Crystal & System & Theory & Remark & E$_{seg}$ at the most stable site vs. the same site type in bulk RuAl (negative if bound) [eV] \\
\hline
P_Al defect at the Σ9 (221)[1-10] symmetric tilt GB in CsCl-type RuAl & solute coverage 1.25 atoms/nm² & DFT (PBEsol) & not checked against measurements & -0.59 \\